Simulation summary

* Bi3Ni (space group Pnma, orthorhombic): r²SCAN+rVV10 plasma frequency ωp 3.32 eV, square root of the mean-square Fermi velocity 4.98 ×10⁵ m/s, ρλ 23.8 ×10⁻¹⁶ Ω m², smallest principal plasma frequency 2.38 eV, highest plasma frequency ωp in any direction 4.24 eV, resistivity–mean free path product along the best axis 16.1 ×10⁻¹⁶ Ω m²
* Pr3Tl5 (space group Cmcm): r²SCAN plasma frequency ωp 2.62 eV, square root of the mean-square Fermi velocity 3.74 ×10⁵ m/s, ρλ 29.0 ×10⁻¹⁶ Ω m², smallest principal plasma frequency 2.34 eV, highest plasma frequency ωp in any direction 2.79 eV, resistivity–mean free path product along the best axis 26.6 ×10⁻¹⁶ Ω m²
* Ir9La2Y (space group R-3m, rhombohedral): r²SCAN plasma frequency ωp 2.96 eV, square root of the mean-square Fermi velocity 2.81 ×10⁵ m/s, ρλ 17.0 ×10⁻¹⁶ Ω m², smallest principal plasma frequency 2.88 eV, highest plasma frequency ωp in any direction 3.12 eV, resistivity–mean free path product along the best axis 16.5 ×10⁻¹⁶ Ω m²
* BiLaMgSn (space group Pmmm, orthorhombic): r²SCAN+rVV10 plasma frequency ωp 6.57 eV, square root of the mean-square Fermi velocity 9.32 ×10⁵ m/s, ρλ 11.2 ×10⁻¹⁶ Ω m², smallest principal plasma frequency 5.59 eV, highest plasma frequency ωp in any direction 7.07 eV, resistivity–mean free path product along the best axis 10.1 ×10⁻¹⁶ Ω m²